{"compound": "4H-silicon carbide", "space_group": "P63mc", "system": "pair made of Si on the C site and an interstitial O atom, 4H polytype, charge +1, spin 1/2, on the quasi-cubic site of C, about C1 symmetry, nucleus: Si with 1 O at 1.65 Å and 3 C at 1.85 to 1.86 Å, 2.79 Å from the atom with the most spin", "method": "HSE06 hybrid DFT", "remark": "this charge is never the stable one", "integrated spin magnetization in the atom's Voronoi volume [electrons]": 0.021, "net s-electron spin within the atom's projector augmented-wave sphere [electrons]": 0.005, "integrated p spin density inside the atomic PAW sphere [electrons]": 0.015, "Nd↑ − Nd↓ in the atom's PAW sphere [electrons]": 0.003}
{"compound": "hafnia (HfO2)", "space_group": "Pca21", "system": "pair made of Ta substituting for Hf and Y substituting for Hf, charge -1, spin 1/2, about C1 symmetry, nucleus: Hf with 7 O at 1.99 to 2.25 Å, 3.93 Å from the atom with the most spin", "method": "HSE06 hybrid DFT", "remark": "the electron may be partly the host's own", "integrated spin magnetization in the atom's Voronoi volume [electrons]": 0.006, "Nd↑ − Nd↓ in the atom's PAW sphere [electrons]": 0.005}